Nb1 Rh1 (space group P2/m) by r2SCAN -> lattice constant a 4.866 Å, lattice constant b 2.838 Å, lattice constant c 7.025 Å, density 10.37 g/cm³, mean distance to the nearest neighbour 2.742 Å, β of the conventional cell 104.2 °
Cl1 Cr2 I1 Se2 (space group Pmm2), biaxial ε_∥ = +2%, (001) plane by evGW@r2SCAN -> theoretical band gap 1.87 eV
C4 Hf2 Ta1 W1 (space group C2/m) by LDA -> density of states within about 0.2 eV of the Fermi level 0.317 states/eV per atom
Cu1 P2 Si1 (space group I4̄2d) by PET-OMAD-S (machine-learned potential) (remark: without LO-TO splitting) -> highest zone-center phonon frequency 463 cm⁻¹
Ag6 Ca1 Ge2 (space group P4/mmm), biaxial ε_∥ = -2%, (001) plane by PBEsol -> density of states within about 0.2 eV of the Fermi level 0.312 states/eV per atom, mean in-plane stress, positive in tension -1.336 GPa
Rb2KNb3O9 (space group P3m1), at 12 GPa by LDA -> volume 12.0 Å³ per atom
Zr2Al2C3 (space group C2/m) by r2SCAN -> density 4.974 g/cm³, mean distance to the nearest neighbour 2.085 Å, lattice constant b 3.277 Å, lattice constant c 5.349 Å, β of the conventional cell 109.2 °, mean distance from the Zr site to its 5 nearest neighbours 2.335 Å
Be4 Fe1 Ge1 (space group F4̄3m), constrained to the Be₄FeSi lattice by LAK -> theoretical smallest direct gap 0.233 eV
Al2 Cu1 Sb1 Se2 (space group I4̄m2) by PET-MAD-S 1.6 (machine-learned potential) (remark: without LO-TO splitting) -> highest zone-center phonon frequency 361 cm⁻¹
Al6 Cu1 Ir3 (space group P3m1) by LAK (remark: doubtful: it includes the strain energy of another functional's geometry) -> formation energy -0.77 eV per atom
Cu1 F6 La1 (space group R3̄m) by SevenNet-l3i5+D3(BJ) (machine-learned potential) -> formation energy -2.75 eV per atom
Ce1 Cu1 Hf2 N4 (space group Cmcm) by PBEsol -> theoretical band gap 0.00 eV
Ca1 La1 Te4 Y2 (space group Cmmm) by r2SCAN -> volume 31.1 Å³ per atom
Cl1 O3 Rb1 U1 (space group P2₁/m) by PBEsol -> lowest optical phonon at the zone centre (negative if imaginary) 37.23 cm⁻¹, mean electronic relative permittivity 3.637, long-wavelength refractive index (mean over directions) 1.907
In3 Mn2 Pt1 (space group P4/mmm) by SOGGA -> formation energy 0.01 eV per atom
Mg6 S1 Se1 Te4 (space group P3m1) by PBEsol -> volume 30.1 Å³ per atom